- triclinic Hg2TaOF5 [P-1, triclinic]: r2SCAN+D4 calculated energy gap 3.56 eV
- tetragonal sodium lanthanum oxide [I4_1/amd, tetragonal]: HSE06 calculated energy gap 4.55 eV